First-principles data

According to ωB97M-V//ωB97X-D3(BJ), the product complex of the gas-phase protolysis Ir(cod)Cp + CH3OH → Ir(CH3O)(cod) + CpH (singlet; cod: 1,5-cyclooctadiene) (remark: not checked against measurements) has an enthalpy at 298 K relative to the separated reactants of 87.9 kJ/mol. According to r2SCAN+rVV10, the band of the C-N stretch of N bonded to C and Mo (mixed with the rock of CH3 bonded to C; skeletal bend at C bonded to three C and N; the lower in wavenumber of 2 such; one mode per cell) at the reacting site after the step O-H* + Mo(NtBu)2(NMe2)2 → O-Mo(NtBu)2(NMe2)* + HNMe2 on α-cristobalite SiO2(101) with 4.9 single silanols per nm² (1.6 nm² cell) (remark: such values missed their lab check in r2SCAN+rVV10; the product may have lower forms) has a harmonic wavenumber of 1207 cm-1. According to DFT-PBEsol, the band of the antisymmetric C-H stretch of CH3 bonded to O (2 modes per cell) at the reacting site before the step OMe* → O* + CH3* (earlier: OMe is adsorbed alone) on adsorbate-free Mo(110) (1.1 nm² surface cell) has a mean length of the stretching bonds of 1.103 Å. According to r2SCAN+rVV10 on rescaled rev-vdW-DF2 geometries, O diffusion into the Si-terminated Mo3Si(110) surface (4.4 oxygen adatoms per square nanometer (3 per cell), all left on the surface but the most weakly bound, which moves from its best buried site no deeper than 2.15 Å to its best site 2.15 to 4.3 Å deep) (remark: not checked against measurements; a host atom moved far off its site; not the effective barrier, as the route passes a lower minimum that would trap the atom) has an energy of the saddle point relative to the starting site (without zero-point energy) of 2.10 eV. At the transition-state theory on rev-vdW-DF2//r2SCAN+rVV10 level, the reaction O-H* + Al2Cl6 → O-Al2Cl5* + HCl (first ligand exchange) on hydroxylated α-Al2O3(0001), with 15.3 bridging OH per nm² (1.37 nm² cell) (remark: r2SCAN+rVV10 missed its lab check on barriers; a barrierless path may exist; a higher saddle may lie on the way) shows a log10 of the rate constant of crossing the barrier in s⁻¹ (from the adsorbed state, 100 °C) of -0.2, a log10 of the rate constant of crossing the barrier in s⁻¹ (from the adsorbed state, 200 °C) of 2.6, a log10 of the rate constant of crossing the barrier in s⁻¹ (from the adsorbed state, 300 °C) of 4.5 and a log10 of the rate constant of crossing the barrier in s⁻¹ (from the adsorbed state, 400 °C) of 5.8. At the HSE06 ΔSCF on r2SCAN+rVV10 geometries level, a C atom (bonded to 2 H, N and C; C-N 1.49 Å, C-C 1.52 Å; one of 2 alike) of intact adsorbed Zr(NEtMe)4 on bare Si(100) slab with p(2×2) dimer buckling (areal coverage of 0.42 per square nanometer) (remark: its lab check passed, but had no case like this; partly dissociated, with a bond stretched by over 18%) shows a core-level C 1s binding energy (from the vacuum level of the adsorbate-free surface, calibrated to one measured line) of 290.91 eV. According to DFT-r2SCAN, a nearest-neighbor Be_Ga–Be_Ga pair in gallium(III) nitride (charge -1, Cs symmetry, local vibrational mode: the 6th highest of 9, in a phonon gap) (remark: its lab check passed, but had no case like this) has a harmonic wavenumber of 459 cm-1. At the harmonic transition-state theory on RPBE//rev-vdW-DF2 level, the reaction Rh(Me-amd)(CO)2* → Rh(CO)2* + Me-amd* on Rh(111) precovered with 10.2 O per nm² (1.57 nm² cell, Me-amd: N,N'-dimethylacetamidinate) (remark: DFT didn't follow the whole path; may be too fast, as any rise to the separated fragments isn't counted; the reactant is unbound in this method, so this means little) shows a log10 of the forward rate constant in s⁻¹ (200 °C) of 2.0, a log10 of the forward rate constant in s⁻¹ (300 °C) of 3.9 and a log10 of the forward rate constant in s⁻¹ (400 °C) of 5.2. According to B2GP-PLYP-D3(BJ)//ωB97X-D3(BJ), the gas-phase ion-pair formation e⁻ + Hf(NMe2)3(OAc) → Hf(NMe2)3⁺ + OAc⁻ + e⁻ (remark: not checked against measurements) has a thermochemical threshold energy at 0 K of 7.95 eV. According to DFT-HSE06, a V_As defect in the vicinity of the interface between HfO2 and the Ga-terminated (001) surface of GaAs (4.7 Å into the GaAs from interface 1, the upper cation-terminated (001) face of GaAs against HfO2, site bonded to 4 Ga) (remark: one site in one model; shallow levels aren't counted; the defect moves or rebonds away from this site) has a stable charge with the Fermi level at the VBM of GaAs of 1 e and a stable charge with the Fermi level at the CBM of GaAs of -3 e. At the rev-vdW-DF2 level, an ordered monolayer of the thiol C12H26S (R-SH → RS* + ½ H2, R = dodecyl) on bare WC(0001), ending in W (molecular coverage 3.9 nm⁻², 2 per periodic cell) (remark: not checked against measurements) shows a reaction energy per molecule (from the uncoated surface and the gas, negative if favourable) of -3.53 eV, a reaction energy per area (from the uncoated surface and the gas, negative if favourable) of -13.8 eV/nm² and a work function of the uncoated surface of 5.13 eV. According to r2SCAN+rVV10//rev-vdW-DF2, the reaction Ru(chd)(CO)3* + O* → Ru(cyclo[CH2CHCHCHCHCH])(CO)3* + OH* on Ru(10-15) (chd: 1,3-cyclohexadiene) (remark: the same calculation in rev-vdW-DF2 missed its lab check; the barrier may be far too high, as the path may not begin at the reactant's lowest pose) has an activation barrier from the separately adsorbed reactants of 1.84 eV. At the DFT-r2SCAN level, an O atom (bonded to 1 In and 2 Ga at 1.83 to 2.16 Å) in indium gallium oxide (amorphous, 3 In per 1 Ga) (non-defective cell, melt-quench realization 7) (remark: such values missed their lab check; a learned potential made the glass) shows a quadrupole coupling C_Q of ¹⁷O of -4.16 MHz and a field-gradient asymmetry η of 0.74. At the r2SCAN on HSE06 geometries level, Nb on Hf's site next to interstitial N in monoclinic HfO2 [P21/c] (charge +1, spin 1/2, about C1 symmetry, nucleus: O with 3 Hf at 2.05 to 2.08 Å and 1 O at 2.36 Å, 3.17 Å from the atom with the most spin) (remark: this charge is never the stable one; in a test radical the isotropic part was over 25% off the all-electron value) shows an isotropic ¹⁷O hyperfine coupling a of -12.2 MHz and an axial ¹⁷O hyperfine coupling b (A∥ = a + 2b) of -7.03 MHz. According to HISS, C_O in magnesia (overall spin moment 0 μB when the defect charge is +6, 1 μB when it is +5) (remark: it has rearranged away from the named sites; one charge is never the lowest (negative U); an unsure charge correction; such values missed their lab check) has an emission width at 0 K (electron capture at charge +6) of 0.74 eV. At the r2SCAN+rVV10 level, the band of the bend of CH bonded to two C and Ru (mixed with the wag of CH2 bonded to two C; the 3rd highest in wavenumber of 7 such; 2 modes per cell) at the reacting site after the step Ru(chd)(CO)3 → Ru(chd)(CO)2* + CO (chd = 1,3-cyclohexadiene) on β-Si3N4(0001) functionalized with NH2 at 6.0/nm² and NH at 6.0/nm² (1.5 nm² surface cell) (remark: the product may have lower forms) shows a share of the named motion in the band of 65 %. At the RPBE level, a single Mg adatom at a triangular-microfacet step edge (B step) on the (111) face of Ir shows an energy at the step's foot relative to the terrace of -0.612 eV. At the r2SCAN+rVV10 level, an isolated GeO2(100) slab of 6 cation planes built from the α-PbO2-like Pbcn phase (Miller indices referred to a 4.3 × 5.3 × 4.8 Å cell, 3 H2O adsorbed per 25 Å² surface cell on each side) (remark: not checked against measurements; some molecules are loosely bound and turn easily; sensitive to the arrangement of H) shows a spacing between cation layers 1 and 2 (counted from the face with the higher vacuum level) of 2.164 Å, a spacing between cation layers 2 and 3 (counted from the face with the higher vacuum level) of 2.151 Å, a spacing between cation layers 3 and 4 (counted from the face with the higher vacuum level) of 2.153 Å, a spacing between cation layers 4 and 5 (counted from the face with the higher vacuum level) of 2.151 Å and a spacing between cation layers 5 and 6 (counted from the face with the higher vacuum level) of 2.163 Å. At the PBEsol ΔSCF on HSE06 geometries level, an In atom (bonded to 5 O at 2.11 to 2.20 Å; 5.0 Å from the defect's centre; 2.9 Å into the amorphous InGaZn4O7 from the interface) at an O vacancy with added 2 H (charge +4; 2.0 Å into the amorphous InGaZn4O7 from the interface) in a stack of bilayer of a-HfO2 on top of a-InGaZn4O7 (remark: atoms' shifts narrowly missed their lab check; one small model of the interface; includes a wider rearrangement of the stack; the passivant doesn't stay bonded at the defect) shows a core-level In 3d binding-energy shift (relative to the mean line inside the amorphous InGaZn4O7 without the defect) of 0.72 eV, an initial-state part of the In 3d shift (relative to the mean line inside the amorphous InGaZn4O7 without the defect) of 0.76 eV and a final-state (screening) part of the In 3d shift (relative to the mean line inside the amorphous InGaZn4O7 without the defect) of -0.04 eV. According to r2SCAN + one-dimensional multiphonon theory with HSE06 coupling, a vanadium atom occupying an Y lattice site in cubic yttrium(III) oxide [Ia-3] (at the Y site with 6 O neighbors (average distance 2.28 Å), spin moment 2 μB in the 0 charge state and 3 μB in the -1 charge state) (remark: from an extrapolated curve; such values missed their lab check badly, and real capture can be far faster) has a direct multiphonon capture cross-section at 300 K (electron capture at charge 0) of 3.8e-15 cm². At the DFT-r2SCAN level, an O atom (bonded to 2 Ga and 1 Zn; to 3 Ga and 1 Zn without the defect; 1.68 Å from the defect) at an O vacancy with two H 2.2 and 4.7 Å away (charge +2; as one H on metal and a hydroxyl; the missing O was bonded to 2 In, 1 Ga and 1 Zn; the metals nearest to the vacant site are Zn at 2.0 Å, Ga at 2.1 Å, In at 2.5 Å, In at 2.9 Å and Ga at 3.2 Å) in amorphous In-Ga-Zn oxide (In:Ga:Zn = 1:2:1) (remark: not checked against measurements; a learned potential made the glass; without the cell's charged background, about 0.2 eV higher per unit of positive charge; with the core hole its sign may differ) shows an initial-state O 1s binding-energy shift (relative to its element's mean in the defect-free film) of 0.43 eV and an initial-state O 1s binding-energy shift (relative to the same atom without the defect) of 0.40 eV. According to rev-vdW-DF2, solid Fe(C6H8P)(C5H5) (C6H8P has SMILES PCc1cc[cH-]c1) (molecular crystal, space group P21/c, Z = 4 in the primitive cell) has a mean Fe-C bond length of 2.033 Å, a shortest intermolecular C-H contact of 2.62 Å, a shortest intermolecular H-H contact of 2.11 Å and a shortest intermolecular P-H contact of 3.07 Å. According to DFT-HSE06, Pd_In in InAl3As4 (indium aluminum arsenide) [P-43m] (ordered alloy) has an emission width at 300 K (electron capture at charge 0) of 0.24 eV. According to rev-vdW-DF2, atomic I adsorbed on Ru/Si-terminated CsCl-type RuSi(110) precovered with 5.1 I per nm² (0.97 nm² cell) has a net Bader charge on the adsorbate of -0.22 e, a work function change on adsorption of 0.12 eV and a highest harmonic wavenumber of the adsorbate of 125 cm-1. According to DFT-r2SCAN, an In atom (bonded to 6 O; 3.57 Å from the defect) at an O vacancy holding one H (charge +1; as H on metal; the missing O was bonded to 2 Ga; nearest metals Ga at 1.8 Å, Ga at 2.0 Å, Ga at 2.7 Å, In at 3.3 Å and In at 3.6 Å) in amorphous In-Ga oxide (In:Ga = 1:2) (remark: not checked against measurements; a learned potential made the glass; without the cell's charged background, about 0.2 eV higher per unit of positive charge; with the core hole its sign may differ) has an initial-state In 1s binding-energy shift (relative to its element's mean in the defect-free film) of -0.17 eV and an initial-state In 1s binding-energy shift (relative to the same atom without the defect) of 0.05 eV. According to ωB97M-V/SMD//B3LYP-D4 with no outer waters, [Pb(C3H4N2)2(H2O)4]²⁺(aq) (distorted pentagonal pyramidal, singlet, ligand bound by 2 ring N, protonated at ring N ×2; ligand, in any protonation state: pyrazole) has a lowest Wiberg bond order from Pb to the ligand's ring N of 0.31, a highest Wiberg bond order from Pb to the ligand's ring N of 0.38, a lowest Wiberg bond order from Pb to water of 0.12 and a highest Wiberg bond order from Pb to water of 0.18. According to DFT-HSE06, an O vacancy with added H and F near the interface of monoclinic HfO2(001) on amorphous SiO2 (distance to interface 1 = 0.2 Å, in m-HfO2) (remark: one site in one model; this method missed its lab check) has an isotropic Si-29 hyperfine coupling of the atom with the most spin (charge state -1) of -930.3 MHz. At the DFT-r2SCAN level, Nb_Ag at the (111) intrinsic stacking fault in elemental silver [Fm-3m] (remark: this method missed its lab check) shows a change in the fault energy per 1% of sites (estimated for a dilute random solution) of 2.9 mJ/m². According to PBEsol ΔSCF on r2SCAN+rVV10 geometries, an N atom (in C2H6N; bonded to 2 C, and to Zr of the surface; N-C 1.44 to 1.45 Å, N-surface Zr 2.09 Å) of the adsorbed product of the step Hf(NMe2)3* → Hf(NMe2)2* + NMe2* (earlier: Hf(NMe2)4 dissociates at its bond to NMe2) on pristine monoclinic ZrO2(-111) (areal coverage of 0.75 per square nanometer) (remark: not checked against measurements; the product may have lower forms) has a core-level N 1s binding-energy shift (relative to N bonded to 2 C and Hf in gaseous Hf(NMe2)4) of -0.84 eV. According to DFT-r2SCAN, a Ga atom (bonded to 4 O; 3.37 Å from the defect) at interstitial H (charge +1; as a hydroxyl; nearest metals Ga at 2.3 Å, Ga at 2.3 Å, Zn at 2.4 Å, Ga at 2.7 Å and Zn at 3.0 Å) in gallium zinc oxide (amorphous, 1 Ga per 1 Zn) (remark: such values missed their lab check; a learned potential made the glass; includes a lasting rearrangement of the glass) has a quadrupole coupling C_Q of ⁷¹Ga of 18.4 MHz and a field-gradient asymmetry η of 0.35. At the r2SCAN+rVV10 level, Zn/Ge co-substituted AlN in the layered hexagonal phase, kept flat, with cation-site fractions of 8.33% and 8.33%, respectively (fully relaxed, single Al40Zn4Ge4N48 SQS) shows a volume per cation site of 19.85 Å³ and a c/a ratio of 1.281. According to binary-encounter-Bethe (BEB) theory on G0W0 levels//ωB97X-D3(BJ), gaseous SiMe2(OSiMe3)2 (name: octamethyltrisiloxane) (remark: not checked against measurements) has a total electron-impact ionization cross section at 100 eV of 37.1 Å², a total electron-impact ionization cross section at 200 eV of 29.1 Å², a total electron-impact ionization cross section at 500 eV of 16.9 Å² and a total electron-impact ionization cross section at 1000 eV of 10.2 Å².